At the HSE06 on r2SCAN geometries level, the recoil ejection of NH from the surface of restructured model of amorphous Si₃N₄ containing NH₂ and NH (center-of-mass impulse on NH along the outward normal, with its N atom 2.12 Å below the highest atom and 2 N-Si bonds to the substrate, cell area 1.16 nm², T = 0 K) (remark: not checked against measurements; a learned potential made the glass) shows a frozen-fragment dissociation energy for loss of neutral NH of 7.33 eV. According to r2SCAN+rVV10 on r2SCAN geometries, the recoil ejection of Cl from the surface of Si(100)-(2×1):H surface (initially one H per dimer atom) with HCl added at a coverage of 0.8 nm⁻² (outermost Cl atom with 1 Cl-Si bond to the surface, recoil along the outward surface normal, 1.18 nm² cell, 0 K) (remark: the same calculation in r2SCAN missed its lab check on differences between elements' cohesive energies) has a vertical dissociation energy for removing a neutral chlorine atom at fixed geometry of 4.23 eV. According to r2SCAN+rVV10 on r2SCAN geometries, the recoil ejection of Re from the surface of bare Re(0001) slab (kick along the outward normal to the Re atom, which has 9 Re-Re bonds to the surface and is outermost, 0.79 nm² cell at 0 K) (remark: the same calculation in r2SCAN missed its lab check on differences between elements' cohesive energies) has a vertical dissociation energy for removing a neutral rhenium atom at fixed geometry of 10.85 eV. According to r2SCAN+rVV10 on r2SCAN geometries, the recoil ejection of W from the surface of bare W(100) slab (kick along the outward normal to the W atom, which has 9 W-W bonds to the surface and is outermost, 0.80 nm² cell at 0 K) (remark: the same calculation in r2SCAN missed its lab check on differences between elements' cohesive energies; r2SCAN probably overstates the slab's magnetism; the free atom's calculated spin isn't the real one's) has a vertical dissociation energy for removing a neutral tungsten atom at fixed geometry of 8.21 eV. According to r2SCAN+rVV10 on r2SCAN geometries, the recoil ejection of O from the surface of α-cristobalite SiO₂(101) surface with 4.9 F atoms per nm² (kick 50° from the outward normal at a random open azimuth to the O atom, which has 2 O-Si bonds to the surface and lies 1.42 Å below the highest atom, 1.63 nm² cell at 0 K) (remark: not checked against measurements) has a vertical dissociation energy for removing a neutral oxygen atom at fixed geometry of 9.56 eV. At the RPBE on r2SCAN geometries level, the recoil ejection of Br from the surface of Br-modified Cu(111) (4.6 Br nm⁻² added to the bare surface) (Br knocked outward at 0° to the surface normal, starting 0.01 Å below the highest atom, 3 Br-Cu bonds to the substrate, 0.66 nm² supercell at 0 K) (remark: the same calculation in r2SCAN missed its lab check on differences between elements' cohesive energies) shows a vertical dissociation energy for removing a neutral bromine atom at fixed geometry of 2.55 eV. According to r2SCAN+rVV10 on r2SCAN geometries, the recoil ejection of NH2 from the surface of amorphous Si2N2O with 1.7 NH2, 3.4 OH and 3.4 NH per nm² (kick along the outward normal to the group NH2 as a whole, which has 1 N-Si bond to the surface and whose N lies 0.66 Å below the highest atom, 1.18 nm² cell at 0 K) (remark: not checked against measurements; a learned potential made the glass) has a frozen-fragment dissociation energy for loss of neutral NH₂ of 5.06 eV. At the RPBE on r2SCAN geometries level, the recoil ejection of Al from the surface of bare Al(110) slab (kick along the outward normal to the Al atom, which has 7 Al-Al bonds to the surface and is outermost, 0.90 nm² cell at 0 K) (remark: the same calculation in r2SCAN missed its lab check on differences between elements' cohesive energies) shows a vertical dissociation energy for removing a neutral aluminum atom at fixed geometry of 3.32 eV.